Calculated properties

LAK on r2SCAN geometries gives an O atom (bonded to 3 Ga; 3.17 Å from the defect) at an O vacancy with one H 3.2 Å away (charge -1; as H on metal; the missing O was bonded to 3 Ga; the metals nearest to the vacant site are Ga at 1.6 Å, In at 1.8 Å, Ga at 2.1 Å, Ga at 3.1 Å and Ga at 3.4 Å) in a-InGaO (In:Ga = 1:5) (remark: such values missed their lab check; a learned potential made the glass; metals trap two of the electrons, and in HSE06 such forms are almost never as stable as charge +1) a C_Q(¹⁷O) of 5.79 MHz. DFT (r2SCAN) gives an O atom (bonded to 1 In and 2 Ga; 2.90 Å from the defect) at an O vacancy holding one H (charge -1; as H on metal; the missing O was bonded to 1 In and 2 Ga; nearest metals Ga at 1.8 Å, In at 2.1 Å, Ga at 2.4 Å, In at 3.0 Å and Ga at 3.6 Å) in a-InGaO (In:Ga = 1:2) (remark: such values missed their lab check; a learned potential made the glass; it may ionize in a larger cell; metals trap two of the electrons, and in HSE06 such forms are almost never as stable as charge +1) a C_Q(¹⁷O) of 5.44 MHz and an EFG asymmetry parameter η of 0.27. LAK on r2SCAN geometries predicts that an O atom (bonded to 2 In and 1 Ga; 2.82 Å from the defect) at interstitial H (charge -1; as H on metal; nearest metals Ga at 1.6 Å, Zn at 1.8 Å, Ga at 2.9 Å, Ga at 3.2 Å and In at 3.4 Å) in a-In–Ga–Zn–O with cation ratio In:Ga:Zn = 3:2:1 (remark: such values missed their lab check; a learned potential made the glass; usually not the lowest form at this charge) has a C_Q(¹⁷O) of 5.44 MHz. HSE06 on r2SCAN geometries predicts that an O atom (bonded to 1 Ga and 2 Zn at 1.83 to 1.95 Å) in a-GaZnO (Ga:Zn = 2:1) (quenched, defect-free, sample ID 6) (remark: such values missed their lab check; a learned potential made the glass) has a C_Q(¹⁷O) of 4.27 MHz. DFT (r2SCAN) gives an O atom (bonded to 4 In; 3.32 Å from the defect) at interstitial H (charge +1; as a hydroxyl; nearest metals Zn at 2.5 Å, In at 2.8 Å, In at 2.9 Å, In at 3.0 Å and In at 3.0 Å) in a-In–Ga–Zn–O with cation ratio In:Ga:Zn = 10:1:1 (remark: such values missed their lab check; a learned potential made the glass; the structure isn't a minimum in HSE06; includes a lasting rearrangement of the glass) a C_Q(¹⁷O) of 1.45 MHz and an EFG asymmetry parameter η of 0.84. LAK on r2SCAN geometries predicts that an O atom (bonded to 2 In and 1 Ga; 2.57 Å from the defect) at interstitial H (charge -1; as a hydroxyl; nearest metals In at 2.6 Å, In at 2.7 Å, In at 2.7 Å, In at 3.0 Å and In at 3.1 Å) in a-In–Ga–Zn–O with cation ratio In:Ga:Zn = 4:1:1 (remark: such values missed their lab check; a learned potential made the glass; it may ionize in a larger cell; metals trap two of the electrons, and in HSE06 such forms are almost never as stable as charge +1) has a C_Q(¹⁷O) of 4.71 MHz. HSE06 on r2SCAN geometries predicts that an O atom (bonded to 4 In; 2.85 Å from the defect) at an O vacancy holding one H (charge -1; as H on metal; the missing O was bonded to 3 In and 1 Ga; nearest metals Ga at 1.9 Å, In at 2.4 Å, In at 2.6 Å, In at 2.7 Å and In at 3.1 Å) in a-InGaO (In:Ga = 1:1) (remark: such values missed their lab check; a learned potential made the glass; it may ionize in a larger cell; metals trap two of the electrons, and in HSE06 such forms are almost never as stable as charge +1; includes a lasting rearrangement of the glass) has a C_Q(¹⁷O) of -2.60 MHz. LAK on r2SCAN geometries predicts that an O atom (bonded to 1 In, 1 Ga and 1 Zn; 3.19 Å from the defect) at an O vacancy holding one H (charge +1; as H on metal; the missing O was bonded to 1 In and 2 Zn; nearest metals Zn at 1.9 Å, Zn at 2.0 Å, In at 2.1 Å, In at 3.3 Å and Ga at 3.4 Å) in amorphous In-Ga-Zn oxide (In:Ga:Zn = 3:1:2) (remark: such values missed their lab check; a learned potential made the glass) has a C_Q(¹⁷O) of 5.27 MHz.